First-principles data

Task: estimate the r²SCAN with half a core hole result for an O atom (of a hydroxyl; neighbours Zn at 2.20 Å (which has 5 O), In at 2.25 Å (6 O), In at 2.32 Å (5 O), In at 2.46 Å (6 O); H at 0.975 Å; 0.98 Å from the defect) at interstitial H (charge +1; as a hydroxyl; nearest metals Zn at 2.6 Å, In at 2.6 Å, In at 2.7 Å, In at 2.7 Å and In at 2.8 Å) in amorphous phase of In-Ga-Zn-O with 5:1:3 cation stoichiometry (1 eV smearing, energy calibration from the experimental ZnO peak position) (remark: such values missed their lab check; a learned potential made the glass).
Answer: photon energy at which the O K-edge absorption cross section first reaches 0.25 Mb 533.38 eV, centroid energy of the O K-edge absorption spectrum between 528 and 548 eV 539.96 eV, 1st peak energy in O K-XANES (of 2 peaks) 534.9 eV and energy of the 2nd of 2 maxima in the oxygen K-edge X-ray absorption spectrum 539.3 eV

Q: What does LAK with a full core hole on r²SCAN geometries give for an O atom (neighbours Ga at 1.83 Å (which has 4 O), Ga at 1.85 Å (4 O), Zn at 2.05 Å (4 O)) in a-GaZnO (Ga:Zn = 1:1) (sample 3, generated by quenching, no defect introduced, smeared by 1 eV, energy axis anchored to the peak position measured for ZnO) (remark: such values missed their lab check; a learned potential made the glass)?
A: The photon energy at which the O K-edge absorption cross section first reaches 0.25 Mb is 532.63 eV, the centroid energy of the O K-edge absorption spectrum between 528 and 548 eV is 538.68 eV and the O K-edge absorption peak energy (single peak) is 535.2 eV.

Q: What does r²SCAN with half a core hole give for an O atom (neighbours Ga at 1.86 Å (which has 4 O), Zn at 2.02 Å (4 O), Zn at 2.04 Å (4 O), In at 2.20 Å (5 O)) in amorphous In-Ga-Zn oxide (In:Ga:Zn = 2:1:3) (defect-free, quenched sample 2, 1 eV broadening, energy scale calibrated to ZnO's measured peak) (remark: such values missed their lab check; a learned potential made the glass)?
A: The photon energy at which the O K-edge absorption cross section first reaches 0.25 Mb is 532.51 eV, the centroid energy of the O K-edge absorption spectrum between 528 and 548 eV is 538.76 eV, the 1st peak energy in O K-XANES (of 3 peaks) is 534.8 eV, the energy of the 2nd of 3 maxima in the oxygen K-edge X-ray absorption spectrum is 537.8 eV and the energy of the 3rd of 3 peaks in the O K-edge XAS spectrum is 545.8 eV.

Q: What does r²SCAN with a full core hole give for an O atom (neighbours In at 2.05 Å (which has 6 O), In at 2.08 Å (6 O), In at 2.15 Å (6 O), Zn at 2.49 Å (5 O)) in amorphous In-Ga-Zn oxide (In:Ga:Zn = 1:1:2) (defect-free, quenched sample 5, 1 eV broadening, energy scale calibrated to ZnO's measured peak) (remark: such values missed their lab check; a learned potential made the glass)?
A: The photon energy at which the O K-edge absorption cross section first reaches 0.25 Mb is 531.61 eV, the centroid energy of the O K-edge absorption spectrum between 528 and 548 eV is 538.16 eV, the 1st peak energy in O K-XANES (of 2 peaks) is 533.6 eV and the energy of the 2nd of 2 maxima in the oxygen K-edge X-ray absorption spectrum is 537.6 eV.

Q: What does LAK with a full core hole on r²SCAN geometries give for an O atom (of a hydroxyl; neighbours Zn at 2.04 Å (which has 4 O), In at 2.20 Å (6 O), Zn at 2.25 Å (4 O); H at 0.965 Å; 0.97 Å from the defect) at interstitial H (charge +1; as a hydroxyl; nearest metals Zn at 2.6 Å, In at 2.7 Å, Zn at 2.8 Å, In at 2.9 Å and In at 3.2 Å) in a-InZnO (In:Zn = 5:1) (1 eV smearing, energy calibration from the experimental ZnO peak position) (remark: such values missed their lab check; a learned potential made the glass)?
A: The photon energy at which the O K-edge absorption cross section first reaches 0.25 Mb is 533.00 eV, the centroid energy of the O K-edge absorption spectrum between 528 and 548 eV is 538.99 eV, the 1st peak energy in O K-XANES (of 3 peaks) is 535.6 eV, the energy of the 2nd of 3 maxima in the oxygen K-edge X-ray absorption spectrum is 538.0 eV and the energy of the 3rd of 3 peaks in the O K-edge XAS spectrum is 545.6 eV.

Q: What does LAK with a full core hole on r²SCAN geometries give for an O atom (neighbours Ga at 1.94 Å (which has 5 O), Ga at 2.03 Å (6 O), In at 2.16 Å (5 O), In at 2.36 Å (6 O)) in a-InGaO (In:Ga = 1:2) (sample 7, generated by quenching, no defect introduced, smeared by 1 eV, energy axis anchored to the peak position measured for ZnO) (remark: such values missed their lab check; a learned potential made the glass)?
A: The photon energy at which the O K-edge absorption cross section first reaches 0.25 Mb is 531.96 eV, the centroid energy of the O K-edge absorption spectrum between 528 and 548 eV is 538.49 eV, the 1st peak energy in O K-XANES (of 4 peaks) is 534.9 eV, the energy of the 2nd of 4 maxima in the oxygen K-edge X-ray absorption spectrum is 538.4 eV, the energy of the 3rd of 4 peaks in the O K-edge XAS spectrum is 540.3 eV and the E_peak (O K-edge XAS, peak 4 of 4) is 546.8 eV.

Task: estimate the LAK with a full core hole on r²SCAN geometries result for an O atom (neighbours Ga at 1.82 Å (which has 4 O), Ga at 1.89 Å (5 O), In at 2.14 Å (6 O)) in a-InGaO (In:Ga = 1:5) (sample 6, generated by quenching, no defect introduced, smeared by 1 eV, energy axis anchored to the peak position measured for ZnO) (remark: such values missed their lab check; a learned potential made the glass).
Answer: photon energy at which the O K-edge absorption cross section first reaches 0.25 Mb 532.38 eV, centroid energy of the O K-edge absorption spectrum between 528 and 548 eV 538.81 eV, 1st peak energy in O K-XANES (of 3 peaks) 534.1 eV, energy of the 2nd of 3 maxima in the oxygen K-edge X-ray absorption spectrum 536.3 eV and energy of the 3rd of 3 peaks in the O K-edge XAS spectrum 538.7 eV

Task: estimate the LAK with a full core hole on r²SCAN geometries result for an O atom (neighbours Zn at 2.01 Å (which has 4 O), In at 2.10 Å (4 O), In at 2.23 Å (5 O), In at 2.28 Å (6 O)) in amorphous phase of In-Ga-Zn-O with 2:1:2 cation stoichiometry (sample 6, generated by quenching, no defect introduced, smeared by 1 eV, energy axis anchored to the peak position measured for ZnO) (remark: such values missed their lab check; a learned potential made the glass).
Answer: photon energy at which the O K-edge absorption cross section first reaches 0.25 Mb 531.54 eV, centroid energy of the O K-edge absorption spectrum between 528 and 548 eV 538.36 eV, 1st peak energy in O K-XANES (of 3 peaks) 533.1 eV, energy of the 2nd of 3 maxima in the oxygen K-edge X-ray absorption spectrum 538.8 eV and energy of the 3rd of 3 peaks in the O K-edge XAS spectrum 544.4 eV

Q: What does LAK with a full core hole on r²SCAN geometries give for an O atom (neighbours Ga at 1.80 Å (which has 4 O), Ga at 1.87 Å (4 O), Ga at 2.13 Å (6 O)) in amorphous Ga2O3 (defect-free, quenched sample 8, 1 eV broadening, energy scale calibrated to ZnO's measured peak) (remark: such values missed their lab check; a learned potential made the glass)?
A: The photon energy at which the O K-edge absorption cross section first reaches 0.25 Mb is 531.77 eV, the centroid energy of the O K-edge absorption spectrum between 528 and 548 eV is 538.70 eV, the 1st peak energy in O K-XANES (of 2 peaks) is 534.7 eV and the energy of the 2nd of 2 maxima in the oxygen K-edge X-ray absorption spectrum is 538.1 eV.

Task: estimate the r²SCAN with a full core hole result for an O atom (neighbours Ga at 1.87 Å (which has 4 O), In at 2.13 Å (6 O), In at 2.35 Å (6 O), In at 2.43 Å (5 O)) in amorphous phase of In-Ga-Zn-O with 5:1:6 cation stoichiometry (sample 7, generated by quenching, no defect introduced, smeared by 1 eV, energy axis anchored to the peak position measured for ZnO) (remark: such values missed their lab check; a learned potential made the glass).
Answer: photon energy at which the O K-edge absorption cross section first reaches 0.25 Mb 531.61 eV, centroid energy of the O K-edge absorption spectrum between 528 and 548 eV 538.37 eV, 1st peak energy in O K-XANES (of 3 peaks) 533.4 eV, energy of the 2nd of 3 maxima in the oxygen K-edge X-ray absorption spectrum 535.5 eV and energy of the 3rd of 3 peaks in the O K-edge XAS spectrum 537.8 eV

Task: estimate the r²SCAN with a full core hole result for an O atom (neighbours Ga at 1.80 Å (which has 4 O), Ga at 2.03 Å (3 O), In at 2.11 Å (5 O); 3.17 Å from the defect) at an O vacancy (charge 0; the missing O was bonded to 1 In and 3 Ga; nearest metals Ga at 1.5 Å, Ga at 2.0 Å, Ga at 2.4 Å, In at 2.5 Å and Ga at 3.2 Å) in amorphous phase of In-Ga-Zn-O with 1:4:1 cation stoichiometry (1 eV smearing, energy calibration from the experimental ZnO peak position) (remark: such values missed their lab check; a learned potential made the glass).
Answer: photon energy at which the O K-edge absorption cross section first reaches 0.25 Mb 531.70 eV, centroid energy of the O K-edge absorption spectrum between 528 and 548 eV 538.49 eV, 1st peak energy in O K-XANES (of 3 peaks) 533.6 eV, energy of the 2nd of 3 maxima in the oxygen K-edge X-ray absorption spectrum 535.9 eV and energy of the 3rd of 3 peaks in the O K-edge XAS spectrum 544.8 eV

Task: estimate the LAK with a full core hole on r²SCAN geometries result for an O atom (neighbours Ga at 1.94 Å (which has 4 O), In at 2.17 Å (5 O), In at 2.18 Å (6 O), In at 2.24 Å (6 O)) in amorphous In-Ga oxide (In:Ga = 2:1) (defect-free, quenched sample 5, rearranged to a lower form, 1 eV broadening, energy scale calibrated to ZnO's measured peak) (remark: such values missed their lab check; a learned potential made the glass).
Answer: photon energy at which the O K-edge absorption cross section first reaches 0.25 Mb 532.23 eV, centroid energy of the O K-edge absorption spectrum between 528 and 548 eV 538.51 eV, 1st peak energy in O K-XANES (of 2 peaks) 533.7 eV and energy of the 2nd of 2 maxima in the oxygen K-edge X-ray absorption spectrum 539.7 eV

Task: estimate the r²SCAN with half a core hole result for an O atom (neighbours Zn at 1.94 Å (which has 4 O), Zn at 1.96 Å (4 O), Zn at 2.00 Å (4 O), In at 2.20 Å (6 O)) in a-InZnO (In:Zn = 1:5) (sample 1, generated by quenching, no defect introduced, smeared by 1 eV, energy axis anchored to the peak position measured for ZnO) (remark: such values missed their lab check; a learned potential made the glass).
Answer: photon energy at which the O K-edge absorption cross section first reaches 0.25 Mb 532.25 eV, centroid energy of the O K-edge absorption spectrum between 528 and 548 eV 538.60 eV, 1st peak energy in O K-XANES (of 3 peaks) 536.6 eV, energy of the 2nd of 3 maxima in the oxygen K-edge X-ray absorption spectrum 538.8 eV and energy of the 3rd of 3 peaks in the O K-edge XAS spectrum 544.0 eV

Task: estimate the LAK with a full core hole on r²SCAN geometries result for an O atom (neighbours Ga at 1.98 Å (which has 4 O), In at 2.05 Å (4 O), In at 2.06 Å (5 O), Zn at 2.11 Å (4 O); 1.87 Å from the defect) at an O vacancy (charge +2; the missing O was bonded to 3 In and 1 Zn; nearest metals Zn at 2.1 Å, In at 2.3 Å, In at 2.4 Å, In at 2.6 Å and Ga at 3.8 Å) in amorphous In-Ga-Zn oxide (In:Ga:Zn = 3:1:1) (1 eV broadening, energy scale calibrated to ZnO's measured peak) (remark: such values missed their lab check; a learned potential made the glass).
Answer: photon energy at which the O K-edge absorption cross section first reaches 0.25 Mb 532.26 eV, centroid energy of the O K-edge absorption spectrum between 528 and 548 eV 538.41 eV, 1st peak energy in O K-XANES (of 2 peaks) 535.4 eV and energy of the 2nd of 2 maxima in the oxygen K-edge X-ray absorption spectrum 537.6 eV

Q: What does r²SCAN with half a core hole give for an O atom (neighbours In at 2.06 Å (which has 5 O), In at 2.08 Å (4 O), In at 2.09 Å (5 O)) in amorphous In-Zn oxide (In:Zn = 1:2) (defect-free, quenched sample 2, 1 eV broadening, energy scale calibrated to ZnO's measured peak) (remark: such values missed their lab check; a learned potential made the glass)?
A: The photon energy at which the O K-edge absorption cross section first reaches 0.25 Mb is 531.37 eV, the centroid energy of the O K-edge absorption spectrum between 528 and 548 eV is 538.28 eV, the 1st peak energy in O K-XANES (of 2 peaks) is 533.4 eV and the energy of the 2nd of 2 maxima in the oxygen K-edge X-ray absorption spectrum is 537.0 eV.

Q: What does r²SCAN with half a core hole give for an O atom (of a hydroxyl; neighbours Zn at 1.91 Å (which has 4 O), Zn at 2.01 Å (4 O), Zn at 2.09 Å (5 O); H at 0.993 Å; 0.99 Å from the defect) at interstitial H (charge +1; as a hydroxyl; nearest metals Ga at 2.3 Å, Zn at 2.4 Å, Zn at 2.4 Å, Ga at 2.7 Å and Zn at 2.7 Å) in amorphous phase of In-Ga-Zn-O with 1:3:2 cation stoichiometry (1 eV smearing, energy calibration from the experimental ZnO peak position) (remark: such values missed their lab check; a learned potential made the glass)?
A: The photon energy at which the O K-edge absorption cross section first reaches 0.25 Mb is 534.02 eV, the centroid energy of the O K-edge absorption spectrum between 528 and 548 eV is 540.84 eV, the 1st peak energy in O K-XANES (of 3 peaks) is 538.2 eV, the energy of the 2nd of 3 maxima in the oxygen K-edge X-ray absorption spectrum is 542.2 eV and the energy of the 3rd of 3 peaks in the O K-edge XAS spectrum is 546.7 eV.